Calculated properties

rhombohedral Ba-Cu-Al compound BaCuAl2 in R-3m, rhombohedral
functional: r2SCAN-L
E_f: -0.27 eV per atom